Simulation summary

| crystal | system | theory | remark | result |
|---|---|---|---|---|
| neutral hydrolysis of the Si-N bond in the silicon oxynitride cluster model Si(OSiH3)2(OH)-NHSiH3 in water | associative mechanism, in pure water, 3 extra water molecules treated explicitly | r2SCAN-D4/SMD//B3LYP-D4 | this method missed its lab check; in ωB97M-V/SMD it lies below a neighboring minimum, so is no barrier from that side | Gibbs energy of the second transition state relative to the separated reactants (H transfer, 25 °C) 65.3 kJ/mol; Gibbs energy of the third transition state relative to the separated reactants (H transfer, 25 °C) 61.9 kJ/mol; Gibbs energy of the fourth transition state relative to the separated reactants (Si-N breaks, 25 °C) 19.4 kJ/mol |
| H3PO4-assisted Si(NH2)3-NHSiF3 + H2O reaction (aqueous Si–N cleavage, silicon nitride cluster model) | associative pathway, 3 additional explicit waters, etchant concentration 1 mol/L | ωB97M-V/SMD//B3LYP-D4 | this method missed its lab check; in ωB97M-V/SMD it lies below a neighboring minimum, so is no barrier from that side | Gibbs energy of the second transition state relative to the separated reactants (H transfer, 25 °C) -6.5 kJ/mol; Gibbs energy of the third transition state relative to the separated reactants (2 H transfers, 25 °C) -6.6 kJ/mol; Gibbs energy of the fourth transition state relative to the separated reactants (H transfer, 25 °C) 0.0 kJ/mol; Gibbs energy of the fifth transition state relative to the separated reactants (H transfer, 25 °C) -2.2 kJ/mol |
| Si–N bond cleavage in Si(NH2)2F-NH2 (silicon nitride cluster model) via acid hydrolysis with aqueous H3O⁺ | associative pathway, 3 additional explicit waters, etchant concentration 1 mol/L | r2SCAN-D4/SMD//B3LYP-D4 | this method missed its lab check; in ωB97M-V/SMD it lies below a neighboring minimum, so is no barrier from that side | Gibbs energy of the second transition state relative to the separated reactants (H transfer, 25 °C) -27.8 kJ/mol; Gibbs energy of the third transition state relative to the separated reactants (2 H transfers, 25 °C) -37.5 kJ/mol |
| aqueous Si–Si hydrolysis of the silicon model cluster Si(SiH3)2(OH)–SiH3 | associative mechanism, in pure water, 4 extra water molecules treated explicitly | PBE0-D3(BJ)/SMD//B3LYP-D4 | this method missed its lab check; in ωB97M-V/SMD it lies below a neighboring minimum, so is no barrier from that side | Gibbs energy of the second transition state relative to the separated reactants (H transfer, 25 °C) 94.6 kJ/mol; Gibbs energy of the fourth transition state relative to the separated reactants (2 H transfers, 25 °C) 87.7 kJ/mol |
| the aqueous cleavage of the Si-N bond of Si(OH)2-NH in the ring Si(OH)2NH(SiH2NH) (a cluster model of silicon nitride) by water | 3 further explicit waters, in pure water, associative path | DLPNO-CCSD(T)/CBS//B3LYP-D4 plus ωB97M-V/SMD solvation | this method missed its lab check; in ωB97M-V/SMD it lies below a neighboring minimum, so is no barrier from that side | Gibbs energy of the second transition state relative to the separated reactants (Si-N breaks and 3 H transfers, 25 °C) 39.5 kJ/mol |
| aqueous cleavage of the Si-O bond of Si(OH)3-OSO2OH (a cluster model of SiO2 in sulfuric acid) by H3PO4 | associative pathway, 3 additional explicit waters, etchant concentration 1 mol/L | r2SCAN-D4/SMD//B3LYP-D4 | this method missed its lab check; in ωB97M-V/SMD it lies below a neighboring minimum, so is no barrier from that side | Gibbs energy of the second transition state relative to the separated reactants (Si-O breaks and H transfer, 25 °C) -10.6 kJ/mol |
| the aqueous cleavage of the Si-N bond of Si(NH2)3-NHCH3 (a cluster model of SiCN) by OH⁻ | 3 further explicit waters, etchant at 1 mol/L, associative path | PBE0-D3(BJ)/SMD//B3LYP-D4 | this method missed its lab check; in ωB97M-V/SMD it lies below a neighboring minimum, so is no barrier from that side | Gibbs energy of the second transition state relative to the separated reactants (H transfer, 25 °C) 40.0 kJ/mol; Gibbs energy of the third transition state relative to the separated reactants (Si-N breaks, 25 °C) 24.0 kJ/mol |
| aqueous Si(GeH3)(OH)2-GeH3 + HF reaction (Si–Ge cleavage, SiGe cluster model) | associative pathway, 3 additional explicit waters, etchant concentration 1 mol/L | r2SCAN-D4/SMD//B3LYP-D4 | this method missed its lab check; the vibrations don't confirm a saddle | Gibbs energy of the second transition state relative to the separated reactants (Si-Ge breaks, 25 °C) 46.5 kJ/mol |
| aqueous Si(OH)3-OSiH3 + HF reaction (Si–O cleavage, SiO2 cluster model) | associative pathway, 4 additional explicit waters, etchant concentration 1 mol/L | PBE0-D3(BJ)/SMD//B3LYP-D4 | this method missed its lab check; in ωB97M-V/SMD it lies below a neighboring minimum, so is no barrier from that side | Gibbs energy of the second transition state relative to the separated reactants (H transfer, 25 °C) 43.5 kJ/mol; Gibbs energy of the third transition state relative to the separated reactants (Si-O breaks, 25 °C) 45.9 kJ/mol |
| aqueous Si(OH)3-CH2CH2SiH3 + H3O⁺ acid hydrolysis reaction (Si–C cleavage, cluster model of SiC or SiCO) | 1 M etchant, +3 explicit H2O, dissociative route | ωB97M-V/SMD//B3LYP-D4 | this method missed its lab check; no saddle was found, so a constrained structure stands in for it; probably too high, as the hydronium must stay beside the bond | Gibbs energy of the second transition state relative to the separated reactants (Si-O forms and H transfer, 25 °C) 118.6 kJ/mol |
| wet-etch step in which aqueous F⁻ with NH4⁺ cleaves the Si-Si bond of SiH2(SiH3)-SiH3 (cluster model of Si) | microsolvated by 3 additional H2O, c(preassociated etchant) = 1 mol/L, associative path | DLPNO-CCSD(T)/CBS//B3LYP-D4 plus ωB97M-V/SMD solvation | this method missed its lab check; no saddle was found, so a constrained structure stands in for it; in ωB97M-V/SMD it lies below a neighboring minimum, so is no barrier from that side | Gibbs energy of the second transition state relative to the separated reactants (Si-Si breaks, 25 °C) 105.8 kJ/mol |
| aqueous-phase hydrolysis of the Si-O linkage by water in the Si(OSiH3)F2-OSiH3 cluster representing SiO2 | associative mechanism, in pure water, 3 extra water molecules treated explicitly | ωB97M-V/C-PCM//B3LYP-D4 | this method missed its lab check; in ωB97M-V/SMD it lies below a neighboring minimum, so is no barrier from that side | Gibbs energy of the second transition state relative to the separated reactants (H transfer, 25 °C) 40.9 kJ/mol |
| aqueous-phase reaction in which peroxyacetic acid oxidizes the Si–H bond of the silicon model cluster Si(SiH3)(OH)2–H | 1 M etchant, +3 explicit H2O, multi-step oxidation | ωB97M-V/C-PCM//B3LYP-D4 | this method missed its lab check; in ωB97M-V/SMD it lies below a neighboring minimum, so is no barrier from that side | Gibbs energy of the second transition state relative to the separated reactants (H transfer, 25 °C) 53.0 kJ/mol |
| Si-H bond cleavage in Si(GeH3)(SiH3)(OH)-H (a cluster model of SiGe) by F⁻ in aqueous solution | associative pathway, 3 additional explicit waters, etchant concentration 1 mol/L | ωB97M-V/SMD//B3LYP-D4 | this method missed its lab check; no saddle was found, so a constrained structure stands in for it | Gibbs energy of the second transition state relative to the separated reactants (Si-H breaks, 25 °C) 82.9 kJ/mol |
| breaking of the Si–N bond by an aqueous HF2⁻ ion in a Si(OSiH3)(NH2)2-NHSiH3 cluster representing silicon oxynitride | associative pathway, 3 additional explicit waters, etchant concentration 1 mol/L | r2SCAN-D4/SMD//B3LYP-D4 | this method missed its lab check; in ωB97M-V/SMD it lies below a neighboring minimum, so is no barrier from that side | Gibbs energy of the second transition state relative to the separated reactants (H transfer, 25 °C) 29.0 kJ/mol; Gibbs energy of the third transition state relative to the separated reactants (H transfer, 25 °C) 32.2 kJ/mol |
| aqueous-phase reaction of OH⁻ with Ge(GeH3)F2-GeH3 (Ge cluster model) that breaks the Ge-Ge bond | associative pathway, 3 additional explicit waters, etchant concentration 1 mol/L | r2SCAN-D4/SMD//B3LYP-D4 | this method missed its lab check; no saddle was found, so a constrained structure stands in for it | Gibbs energy of the second transition state relative to the separated reactants (Ge-Ge breaks, 25 °C) 53.8 kJ/mol |
| Hf(OH)3-NHHf(OH)3 + HF reaction in water (Hf–N cleavage, cluster model of an oxidized Hf nitride surface) | 3 additional explicit water molecules, 1 M etchant, pathway in which the metal first binds the incoming group | PBE0-D3(BJ)/SMD//B3LYP-D4 | this method missed its lab check; no saddle was found, so a constrained structure stands in for it; includes the metal's uptake of water; the metal may hold too few waters; forms with a further bridge, which can be much lower, were left out | Gibbs energy of the second transition state relative to the separated reactants (Hf-N breaks, 25 °C) -124.2 kJ/mol |
| F⁻-induced scission of the Si-Cl bond of the halogen-etched Si model cluster Si(SiH3)3-Cl in water | associative pathway, 3 additional explicit waters, etchant concentration 1 mol/L | LC-ωPBE-D3(BJ)/SMD//B3LYP-D4 | this method missed its lab check; no saddle was found, so a constrained structure stands in for it | Gibbs energy of the second transition state relative to the separated reactants (Si-Cl breaks, 25 °C) 37.3 kJ/mol |
| aqueous cleavage of the Si-N bond of Si(OH)-NH at a corner of the cage Si4(NH)6, whose other corners bear H (a cluster model of silicon nitride) by acid hydrolysis with H3O⁺ | associative pathway, 3 additional explicit waters, etchant concentration 1 mol/L | LC-ωPBE-D3(BJ)/SMD//B3LYP-D4 | this method missed its lab check; in ωB97M-V/SMD it lies below a neighboring minimum, so is no barrier from that side | Gibbs energy of the second transition state relative to the separated reactants (Si-N breaks and H transfer, 25 °C) -15.1 kJ/mol |
| the aqueous cleavage of the Si-C bond of Si(OH)3-C(SiH3)3 (a cluster model of SiC or SiCO) by HF | 3 further explicit waters, etchant at 1 mol/L, associative path | ωB97M-V/SMD//B3LYP-D4 | this method missed its lab check; no saddle was found, so a constrained structure stands in for it | Gibbs energy of the second transition state relative to the separated reactants (Si-C breaks, 25 °C) 108.6 kJ/mol |
| aqueous cleavage of the Si-Si bond of Si(SiH3)(CH3)(OH)-SiH3 (a cluster model of silicon with carbon) by water | extra explicit H2O: 3, medium: pure water, mechanism: direct with no adduct | r2SCAN-D4/SMD//B3LYP-D4 | this method missed its lab check; in ωB97M-V/SMD it lies below a neighboring minimum, so is no barrier from that side | Gibbs energy of the second transition state relative to the separated reactants (2 H transfers, 25 °C) 62.6 kJ/mol |
| the aqueous cleavage of the Si-N bond of Si(NH2)3-N(CH3)SiH3 (a cluster model of SiCN) by HF2⁻ | 3 further explicit waters, etchant at 1 mol/L, associative path | LC-ωPBE-D3(BJ)/SMD//B3LYP-D4 | this method missed its lab check; in ωB97M-V/SMD it lies below a neighboring minimum, so is no barrier from that side | Gibbs energy of the second transition state relative to the separated reactants (H transfer, 25 °C) 37.8 kJ/mol; Gibbs energy of the third transition state relative to the separated reactants (H transfer, 25 °C) 41.0 kJ/mol |
| Si–N bond cleavage in Si(NH2)3-NHSiH3 (a silicon nitride cluster model) by HF2⁻ with NH4⁺ in aqueous solution | microsolvated by 3 additional H2O, c(preassociated etchant) = 1 mol/L, associative path | ωB97M-V/C-PCM//B3LYP-D4 | this method missed its lab check; in ωB97M-V/SMD it lies below a neighboring minimum, so is no barrier from that side | Gibbs energy of the second transition state relative to the separated reactants (H transfer, 25 °C) 7.3 kJ/mol; Gibbs energy of the fourth transition state relative to the separated reactants (Si-N breaks, 25 °C) 15.1 kJ/mol |
| the aqueous cleavage of the Si-Cl bond of Si(SiH3)3-Cl (a cluster model of silicon after a halogen's etch) by H3PO4 | 3 further explicit waters, etchant at 1 mol/L, associative path | LC-ωPBE-D3(BJ)/SMD//B3LYP-D4 | this method missed its lab check; no saddle was found, so a constrained structure stands in for it | Gibbs energy of the second transition state relative to the separated reactants (Si-Cl breaks, 25 °C) 73.4 kJ/mol |
| the aqueous cleavage of the Si-N bond of Si(NH2)3-NHBH2 (a cluster model of SiBN) by HF with H3O⁺ | 3 further explicit waters, etchant at 1 mol/L, its parts already together, associative path | PBE0-D3(BJ)/SMD//B3LYP-D4 | this method missed its lab check; in ωB97M-V/SMD it lies below a neighboring minimum, so is no barrier from that side | Gibbs energy of the second transition state relative to the separated reactants (H transfer, 25 °C) -51.9 kJ/mol |
| the aqueous cleavage of the Si-O bond of Si(CH2NH2)(OH)2-OSiH3 (a cluster model of a low-k film or a silane's monolayer) by HF with H3O⁺ | 3 further explicit waters, etchant at 1 mol/L, its parts already together, associative path | LC-ωPBE-D3(BJ)/SMD//B3LYP-D4 | this method missed its lab check; in ωB97M-V/SMD it lies below a neighboring minimum, so is no barrier from that side | Gibbs energy of the second transition state relative to the separated reactants (H transfer, 25 °C) -58.7 kJ/mol |
| Si–N bond cleavage in Si(NH2)3-NHSi(OH)3 (silicon nitride cluster model) via acid hydrolysis with aqueous H3O⁺ | associative pathway, 3 additional explicit waters, etchant concentration 1 mol/L | ωB97M-V/C-PCM//B3LYP-D4 | this method missed its lab check; in ωB97M-V/SMD it lies below a neighboring minimum, so is no barrier from that side | Gibbs energy of the second transition state relative to the separated reactants (H transfer, 25 °C) -15.9 kJ/mol |
| the aqueous cleavage of the Si-N bond of Si(OSiH3)(NH2)2-NHSiH3 (a cluster model of silicon oxynitride) by F⁻ | 3 further explicit waters, etchant at 1 mol/L, associative path | ωB97M-V/SMD//B3LYP-D4 | this method missed its lab check; in ωB97M-V/SMD it lies below a neighboring minimum, so is no barrier from that side | Gibbs energy of the second transition state relative to the separated reactants (H transfer, 25 °C) 67.3 kJ/mol |
| oxidation of the Si–Si bond in the silicon cluster model Si(SiH3)2(OH)-SiH3 by HO2⁻ in aqueous solution | 1 further explicit water, etchant at 1 mol/L, multistep oxidation | ωB97M-V/C-PCM//B3LYP-D4 | this method missed its lab check; the vibrations don't confirm a saddle; with so few waters the separated reactants lie too high, so the etchant seems too reactive | Gibbs energy of the second transition state relative to the separated reactants (Si-O forms, Si-Si breaks, O-O breaks and H transfer, 25 °C) -16.9 kJ/mol |
| aqueous cleavage of the Si-O bond of SiF-O at a corner of the cage Si4O6, whose other corners bear H (a cluster model of SiO2) by HF with H3O⁺ | microsolvated by 3 additional H2O, c(preassociated etchant) = 1 mol/L, associative path | PBE0-D3(BJ)/SMD//B3LYP-D4 | this method missed its lab check; in ωB97M-V/SMD it lies below a neighboring minimum, so is no barrier from that side | Gibbs energy of the second transition state relative to the separated reactants (Si-O breaks and H transfer, 25 °C) 23.6 kJ/mol |
| the aqueous cleavage of the Si-O bond of SiF2-O in the ring SiF2O(SiH2O)3 (a cluster model of SiO2) by HF with H3O⁺ | 3 further explicit waters, etchant at 1 mol/L, its parts already together, associative path | r2SCAN-D4/SMD//B3LYP-D4 | this method missed its lab check; in ωB97M-V/SMD it lies below a neighboring minimum, so is no barrier from that side | Gibbs energy of the second transition state relative to the separated reactants (H transfer, 25 °C) 43.2 kJ/mol; Gibbs energy of the third transition state relative to the separated reactants (Si-O breaks, 25 °C) 48.7 kJ/mol |
| aqueous-phase hydrolysis of the B-O linkage by water in the B(OH)2-OB(OH)2 cluster representing B2O3 | associative mechanism, in pure water, 3 extra water molecules treated explicitly | LC-ωPBE-D3(BJ)/SMD//B3LYP-D4 | this method missed its lab check; in ωB97M-V/SMD it lies below a neighboring minimum, so is no barrier from that side | Gibbs energy of the second transition state relative to the separated reactants (H transfer, 25 °C) 34.0 kJ/mol; Gibbs energy of the third transition state relative to the separated reactants (H transfer, 25 °C) 42.5 kJ/mol |